Computed values

Within r2SCAN+SOC, a neutral C vacancy (next to 6 Hf) in TiHf2NbC4 in R3m (32-atom cell, from the pure elements) (remark: doubtful: it includes the strain energy of another functional's geometry) is found to have a formation energy of 1.65 eV. Aluminum-site magnesium in D0c Pt3Al (12.5% Mg-doped) was studied in HSE06, where its density of states within about 0.4 eV of the Fermi level equals 0.426 states/eV per atom.